## V7Sb3O24 in P1
r2SCAN+U results
gap slope with pressure: -8.6 meV/GPa
calculated gap slope with log volume: 0.29 eV
calculated least direct gap slope with log volume: 0.44 eV
log moment slope with log volume: 0.12
hydrostatic bulk modulus: 33.9 GPa

## C5H4BrNO in Pna2_1
r2SCAN+rVV10 results
gap slope with pressure: -92.6 meV/GPa
calculated gap slope with log volume: 1.12 eV
calculated least direct gap slope with log volume: 0.67 eV
hydrostatic bulk modulus: 12.1 GPa